DFT results

r2SCAN+D3(BJ) gives HfRuI6 (P-31m) (+1.5% isotropic strain within the (0001) plane) an E_strain of 1.125 meV/atom and an average in-plane stress (tensile positive) of 0.313 GPa.